Simulation summary

Within r2SCAN with a full core hole, a random O atom in a-InGaZnO4 at a low density of 5.53 g/cm³ (non-defective) (remark: such values missed their lab check; a learned potential made the glass) is found to have a centroid of the O K-edge X-ray absorption spectrum between 528 and 548 eV, broadened by 1 eV, aligned to the experimental peak of ZnO and averaged over the 4 sites where O is coordinated by 4 In of 538.38 eV, a center of gravity of the O K-edge absorption between 528 and 548 eV, averaged over the 6 sites with 1 In and 2 Ga nearest neighbors (1 eV broadening, calibrated against the experimental ZnO peak) of 538.70 eV, a centroid of the O K-edge X-ray absorption spectrum between 528 and 548 eV, broadened by 1 eV, aligned to the experimental peak of ZnO and averaged over the 10 sites where O is coordinated by 1 In, 1 Ga and 1 Zn of 538.56 eV and a centroid of the O K-edge X-ray absorption spectrum between 528 and 548 eV, broadened by 1 eV, aligned to the experimental peak of ZnO and averaged over the 4 sites where O is coordinated by 1 In, 1 Ga and 2 Zn of 538.66 eV.

The O atom (of those within 4 Å) whose 1s level changes most at an O vacancy (charge 0) in a-In-Ga-O (cation ratio In:Ga = 3:1) was studied in r2SCAN with half a core hole (remark: such values missed their lab check; a learned potential made the glass; some sites may ionize in a larger cell; some sites aren't minima in HSE06; some sites include a lasting rearrangement of the glass), where its max E_centroid across 28 sites for O K-edge XAS (528–548 eV, 1 eV broadening, calibrated on the measured ZnO peak) equals 539.35 eV, its 1σ(E_centroid) for O K-edge XAS over 28 sites equals 0.44 eV, its center of gravity of the O K-edge absorption between 528 and 548 eV, averaged over the 10 sites with 2 In and 1 Ga nearest neighbors (1 eV broadening, calibrated against the experimental ZnO peak) equals 538.50 eV, its center of gravity of the O K-edge absorption between 528 and 548 eV, averaged over the 3 sites with 2 In and 2 Ga nearest neighbors (1 eV broadening, calibrated against the experimental ZnO peak) equals 538.70 eV and its center of gravity of the O K-edge absorption between 528 and 548 eV, averaged over the 3 sites with 3 In and 1 Ga nearest neighbors (1 eV broadening, calibrated against the experimental ZnO peak) equals 538.21 eV.